Simulation summary

According to ωB97M-V//ωB97X-D3(BJ), the gas-phase ion-pair formation e⁻ + CuCp(OH) → CuCp⁺ + OH⁻ + e⁻ (remark: not checked against measurements; the double hybrid and the other functionals disagree) has a 0 K thermochemical threshold energy of 8.64 eV. At the HSE06 (relaxed in HSE06) level, oxygen interstitial (O_i) in a-In-Ga-Zn-O with In:Ga:Zn = 1:3:6 (site geometry at q = 0: peroxide, O(1)–Ga 1.92 Å, O(1)–Zn 2.23 Å, O(2)–Ga 1.92, 1.94 Å) (remark: a learned potential made the glass; not checked against measurements, and a related check on crystals missed; the RPA puts such levels lower in energy; one site in one model) shows a (0/-2) defect level below the bottom of the conduction band of 1.27 eV. At the ωB97X-D3(BJ) level, gaseous MgH(NEtMe)⁻ (doublet, anion of: (ethylmethylamido)hydridomagnesium) shows a distance from central Mg to ligand H of 1.786 angstrom, a magnesium–nitrogen distance of 1.975 angstrom and a H–Mg–N valence angle of 118 degrees. At the B3LYP-D4/C-PCM level, the first transition state in the aqueous cleavage of the Ga-O bond of Ga(OH)2(H2O)-OIn(OH)2(H2O) (a cluster model of an oxide of In, Ga, Zn or Sn, such as IGZO or ITO) by H2O2 (keeping its O-O bond) (3 further explicit waters, etchant at 1 mol/L, a path on which the metal first binds the new group; at this point: Ga-O forms and H transfer) shows an interatomic distance r(Ga-O) for the bond to the departing group of 1.955 angstrom, a magnitude of the unstable-mode frequency of 377 1/cm, a length of the forming Ga–O bond of 2.154 angstrom and an angle of the bond being formed to the leaving-group bond of 82 degrees. At the RPBE//r2SCAN+rVV10 level, an inhibitor layer of trimethylamine (bound by NMe3 → C3H8N* + ½ H2) on bare Ru(0001) (1.57 nm² cell) (remark: r2SCAN+rVV10 missed its lab check on layers' densities and losses) shows a saturation coverage, until sites run out or further molecules gain over 1.1 eV less than the first of 2.5 molecules per nm². According to ωB97M-V/C-PCM//B3LYP-D4 with no outer waters and a literature proton hydration energy, the aqueous equilibrium [SiF3(OH)2]⁻ + H2O ⇌ [SiF3(OH)3]²⁻ + H⁺ (remark: the same calculation in ωB97M-V/SMD missed its lab check) has a pKa (25 °C) of 22.6. According to HSE06, Mg substituting for Si adjacent to O substituting for N in β-Si<sub>3</sub>N<sub>4</sub> (No. 176) (charge 0, spin 1/2, on the N site with 3 Si at a mean 1.74 Å, about C1 symmetry, nucleus: Si with 4 N at 1.72 to 1.74 Å, 1.74 Å from the atom with the most spin, the lower in isotropic coupling's size of 2 such) (remark: the isotropic part lacks core polarization) has an isotropic HFCC of ²⁹Si of 27.4 MHz and a ²⁹Si dipolar hyperfine coupling T (A∥ = a<sub>iso</sub> + 2T) of 0.38 MHz. At the LDA on r2SCAN+rVV10 geometries level, a Pca2_1 Hf<sub>0.5</sub>Zr<sub>0.5</sub>O<sub>2</sub> (010) slab in vacuum (6 cation layers) (c as the polar axis, Hf layers alternating with Zr layers, each surface carrying 2 adsorbed HCl per 27 Å²) (remark: not checked against measurements) shows an E<sub>surf</sub> (mean of both faces, relative to the crystal and free HCl at 0 K) of -0.6 J/m², an energy above the monoclinic bulk (space group P21/c), with HCl referenced to the free molecule at 0 K of -112.1 meV per cation, a relative energy of the parent bulk polymorph, referenced to bulk monoclinic P21/c of 43.3 meV per cation and a total-energy change on adsorption per HCl added to the pristine slab (negative if stabilizing) of -2.144 eV. According to r2SCAN+rVV10 + harmonic transition-state theory on rescaled r2SCAN geometries and vibrations, I<sub>i</sub> migration in Cu (No. 225) (at rest I takes a site of Cu and pushes that atom out, under 1 bar of I2, as if the solution stayed dilute and no compound formed) (remark: not checked against measurements; the small cell strains the interstitial, raising its energy; the small cell strains the saddle, raising its energy) has a log₁₀ of the permeability Φ (atoms m⁻¹ s⁻¹) at 100 °C of -82.0, a log₁₀ of the permeability Φ (atoms m⁻¹ s⁻¹) at 400 °C of -37.4 and a log₁₀ of the permeability Φ (atoms m⁻¹ s⁻¹) at 800 °C of -16.7. At the rev-vdW-DF2 level, the elementary step cyclo[C(CHCH<sub>2</sub>)CHCHCHCH]* → cyclo[C(CHCH)CHCHCHCH]* + H* on the Rh(111) surface shows a transition-state C–H bond length for the bond being broken of 1.61 angstrom, a magnitude of the TS imaginary frequency with the slab atoms held fixed of 795 1/cm, a net Bader charge on the adsorbate in the activated complex of -0.33 e and a zero-point energy correction to the forward activation energy of -0.17 eV. According to HSE06, Si on C's site in 4H-SiC (P63mc) (in its lowest form at each charge) (remark: it may have changed its form; not checked against measurements) has a CTL (+1/0) referenced to the valence band edge, +2% in-plane biaxial strain on (001) of 0.267 eV. According to a collision-limit estimate on r2SCAN-D4//PBE0-D3(BJ) with Lindemann falloff, the gas-phase reaction cyclo[CH2CH2CH2CH2CH2CH2] → cyclo[CH2CH2CH2CH2CH2CH] + H (remark: not checked against measurements) has an upper-limit log10 k (k in s⁻¹) at 300 °C with 100 Pa of N<sub>2</sub> as bath gas of -17.3. According to B3LYP-D4/C-PCM, the intermediate in the aqueous cleavage of the Si-H bond of Si(SiH3)3-H (a cluster model of silicon) by H2F3⁻ (3 further explicit waters, etchant at 1 mol/L, associative path; at this point: adduct) has an interatomic distance r(Si-H) for the bond to the departing group of 1.491 angstrom, a new Si–F bond length of 1.951 angstrom and a ∠(new ligand–central atom–leaving group) of 85 degrees. At the r²SCAN level, Ag on the Si site at the (110) twin boundary in MnP-type NiSi (GB solute coverage = 2.94 atoms nm⁻²) shows a min. Ag-Si interatomic distance, d<sub>min</sub> of 2.50 angstrom, a min. Ag-Ni interatomic distance, d<sub>min</sub> of 2.52 angstrom, a Bader partial charge on the Ag solute of -0.12 e and a segregation-induced normal expansion of the grain boundary, relative to the undecorated boundary of 0.07 angstrom. According to r2SCAN ΔSCF on r2SCAN+rVV10 geometries, an N atom (in C11H24N3Zr; bonded to H, 2 C and Zr; donating an H bond to O) of reacted ZrCp(NMe2)3 (turned into C11H24N3Zr (with H from the slab, on Ga and O)) on InGaZnO<sub>4</sub> (amorphous, 6.9 surface OH per nm²) (surface concentration Γ = 0.86 nm⁻²) (remark: its lab check passed, but had no case like this; one small patch, and a learned potential made the glass; the surface is metastable, as it has a lower form; other products may be lower) has an E<sub>B</sub>(N 1s) (adsorbate-free surface E<sub>vac</sub> = 0, calibrated to one experimental line) of 404.60 eV. According to r2SCAN-D4//ωB97X-D3(BJ), the gas-phase ligand exchange MoOCl4 + Si2H6 → MoH(O)Cl3 + SiH3SiH2Cl (remark: not checked against measurements; part of the path wasn't followed, so the barrier may be higher) has an activation enthalpy ΔH‡ at 298 K for the singlet pathway from isolated reactants of 76.2 kJ mol⁻¹. At the r2SCAN on r2SCAN+rVV10 geometries level, a C atom (in C6H17N2OZr; bonded to 2 H, N and C; one of 2 alike) of the adsorbed product of the step O-Zr(NEtMe)3* + H2O → O-Zr(NEtMe)2(OH)* + HNEtMe (earlier: Zr(NEtMe)4 binds at O-H and loses NEtMe as HNEtMe) on hydroxylated (-111) surface of monoclinic ZrO<sub>2</sub> with 4.5 bridging OH groups per nm² (surface concentration Γ = 0.75 nm⁻²) (remark: the product may have lower forms) shows a Q<sub>Bader</sub> of C (ground state) of 0.42 e, a Q<sub>Bader</sub> of C (final state, incl. core-hole charge) of -0.71 e, a gain in QTAIM electron population of the adsorbate due to the core hole (exaggerates the charge transfer) of 0.16 and a difference between the highest and lowest initial-state C 1s shifts of like atoms of 0.25 eV. At the ωB97M-V/SMD//B3LYP-D4 level, aqueous Si-Ge scission with HF<sub>2</sub>⁻ as the etching species (SiH(GeH<sub>3</sub>)(OH)-GeH<sub>3</sub> cluster for SiGe) (extra explicit waters: 3, etchant: 1 M, mechanism: associative) (remark: this method missed its lab check; a lower path may exist; ωB97M-V's barriers for Ge and SiGe are far above those from measured etch rates) shows a Gibbs free energy barrier at 25 °C (largest rise from the reactants or any preceding minimum) of 47.0 kJ mol⁻¹, a per-bond log10 TST rate (rate in s⁻¹) for 1 M etchant at T = 25 °C of 4.6 and a dilute-limit log k at 25 °C (k = second-order Eyring rate constant per bond in M⁻¹ s⁻¹) of 4.6. According to RPBE, Au<sub>3</sub>Cd (No. 221) has a lattice parameter a of 4.247 angstrom. At the r²SCAN level, a Ga atom (bonded to 4 O; 3.05 Å from the defect) at interstitial H (charge -1; as H on metal; nearest metals Ga at 1.7 Å, Ga at 2.2 Å, In at 2.3 Å, In at 2.9 Å and Ga at 3.1 Å) in amorphous In-Ga oxide (In:Ga = 1:1) (remark: such values missed their lab check; a learned potential made the glass; usually not the lowest form at this charge; includes a lasting rearrangement of the glass) shows a C_Q(⁷¹Ga) of 12.2 MHz and an EFG tensor asymmetry of 0.75. According to ωB97M-V//ωB97X-D3(BJ), the gas-phase dissociation GeMe3(CF3)⁺ → GeMe2(CF3) + CH3⁺ (remark: not checked against measurements) has a D(0 K) of 3.77 eV. According to PBE0-D3(BJ)//ωB97X-D3(BJ), the gas-phase dissociative ionization e⁻ + RhCp(C2Me2)(CO) → RhCp(C2Me2)⁺ + CO + 2 e⁻ (C2Me2: 2-butyne) (remark: not checked against measurements) has a 0 K thermochemical threshold energy of 8.24 eV. At the transition-state theory on HSE06-D3(BJ)//r2SCAN+rVV10 level, the reaction O-H* + Ru(chd)(CO)3 → O-Ru(CO)3(chd·H)* (Ru(chd)(CO)3 = tricarbonyl(1,3-cyclohexadiene)ruthenium) on amorphous Ta2O5 with 4.7 OH per nm² (1.27 nm² cell, gas at 10 Pa) (remark: r2SCAN+rVV10 missed its lab check on sticking probabilities; one patch of a glass that a learned potential made; other bonds change too; the product can fall back, so it assumes a further step that takes 1 s; the slab has a lower form; with estimated vibrations) shows a log10 of the net turnover frequency in s⁻¹ at 150 °C, neglecting competing reactions of -8.0, a log10 of the net turnover frequency in s⁻¹ at 250 °C, neglecting competing reactions of -9.3, a log10 of the net turnover frequency in s⁻¹ at 350 °C, neglecting competing reactions of -10.3 and a log10 of the net turnover frequency in s⁻¹ at 450 °C, neglecting competing reactions of -11.1. According to r²SCAN, interstitial H next to interstitial H in cubic BAs (F-43m) (charge 0, C3v symmetry, local vibrational mode: the 2nd highest of 6, mainly a stretch of As-H) (remark: the cell may be too small) has a ν<sub>anh</sub>(0→1) of the uncoupled mode of 2080 1/cm, a ν<sub>anh</sub>(0→2) of 4134 1/cm, an anharmonic fundamental frequency with H replaced by D of 1490 1/cm, a frequency ratio r = ω_H/ω<sub>D</sub> including anharmonicity of 1.396 and a relative anharmonic correction to the harmonic frequency of -3.2 %. At the PBE0-D3(BJ)/SMD//B3LYP-D4 with 12 explicit outer waters level, the aqueous equilibrium [TaO(OH)4(H2O)]⁻ + C3H4O4 ⇌ [TaO(C3H2O4)(OH)2(H2O)]⁻ + 2 H2O (ligand, in any protonation state: malonate) (remark: not checked against measurements, and ωB97M-V/SMD's mean absolute error on binding constants is 1.8 log units) shows a log K at 25 °C of 11.0. According to r²SCAN, the (11-24) twin boundary in WC-type MoP has a smallest distance between two Mo atoms of 2.99 angstrom, a min. Mo-P interatomic distance, d<sub>min</sub> of 2.35 angstrom and a smallest distance between two P atoms of 2.66 angstrom. According to r2SCAN+rVV10, the band of the bend of GeH bonded to Ge and two Si (4 modes per cell) at the reacting site before the step H* + H* → H2(g) (at two bonded surface atoms (Ge-H and Ge-H)) on H-covered Si(110) (1.3 nm² cell) (remark: not checked against measurements; this method's intensities are noisy on Si and Ge, and weak ones by twofold or more) has an absolute IR intensity A per cell (E-field perpendicular to the surface) of 1.6 km/mol. According to HSE06, Y substituting for In in zinc-blende InAs (charge-neutral) has an Y–As distance to the 4 nearest As neighbors of 2.76 angstrom and an Y–As stretching force constant for the 4 nearest As neighbors of 5.9 eV/Å². According to HSE06 on r2SCAN geometries, an In atom (neighbours O at 2.05, 2.07, 2.17, 2.20 and 2.22 Å; nearest metal Zn at 2.92 Å; 2.39 Å from the defect) at an O vacancy (charge +2; the missing O was bonded to 1 In and 3 Zn; nearest metals Zn at 2.0 Å, Zn at 2.0 Å, Zn at 2.3 Å, In at 2.4 Å and In at 3.3 Å) in amorphous indium gallium zinc oxide with an atomic ratio of In:Ga:Zn = 1:1:2 (remark: such values missed their lab check, which had only other elements; a learned potential made the glass; includes a lasting rearrangement of the glass) has an indium-115 quadrupolar coupling C_Q of 364 MHz and an EFG tensor asymmetry of 0.77. At the PBEsol + Boltzmann transport with a constant relaxation time level, PdBe<sub>5</sub> (No. 216) (r2SCAN-relaxed structure) (remark: the same calculation in r2SCAN missed its lab check on Hall coefficients for a constant mean free path) shows an ordinary Hall effect (OHE) coefficient at 295 K (weak field, negative for electrons) of 22.4 ×10⁻¹⁰ m³/C. At the PBEsol on rescaled r2SCAN geometries level, a free-standing 0.37 nm thick (10-10) film of NbSi2 (P6222) (5 atomic layers, both faces Si-terminated and cut 0.66 Å above the next Si layer) (remark: this method missed its lab check on elements' work functions) shows a Φ of 4.60 eV. According to r2SCAN+rVV10//rev-vdW-DF2, the step in which adsorbed Al(C2H5)3Cl and adsorbed RuCl3 react to give adsorbed Al(C2H5)2Cl and adsorbed Ru(C2H5)Cl3 on Al-terminated RuAl(100) (remark: this method puts whole depositions too far uphill; a pose with a barely broken bond is lower; a bond is so stretched that an adsorbate may be little more than its pieces) has a reaction energy with each species adsorbed separately of -1.36 eV.